hybrid DFT (HSE06) gives C on O's site in monoclinic ZrO2 in P21/c (charge -1, spin 1/2, on the O site with 4 Zr at a mean 2.21 Å, about C1 symmetry, nucleus: Zr with 6 O at 2.05 to 2.31 Å and 1 C at 2.28 Å, 2.28 Å from the atom with the most spin) (remark: this charge is never the stable one) an e²qQ/h (⁹¹Zr) of -21.8 MHz, an asymmetry parameter η of 0.29, a net unpaired spin inside the atomic Voronoi polyhedron of 0.093 electrons, a s-orbital spin population in the atom's PAW sphere of 0.018 electrons, an integrated p spin density inside the atomic PAW sphere of 0.010 electrons and a d-projected spin magnetization within the atom's PAW sphere of 0.056 electrons.